compound  symmetry  functional  result
Ti4Ta4Se3S  I4mm  r²SCAN  density of electronic states g(E) within roughly 0.4 eV on either side of the Fermi level 0.534 states/eV per atom
YScTi  I4mm  SevenNet-l3i5 (machine-learned potential)  lowest zone-center optical phonon frequency (negative if imaginary) 104.8 cm⁻¹